DFT results

near-interface oxygen vacancy in a-ZrO<sub>2</sub>/a-Al<sub>2</sub>O<sub>3</sub>, 4.2 Å into the amorphous Al2O3 from interface 2, at a site bonded to 3 Al; r2SCAN (remark: one site in one model; a metastable level in HSE06; the same calculation in HSE06 missed its lab check); (+1/0) charge transition level above the VBM of amorphous ZrO<sub>2</sub> 2.71 eV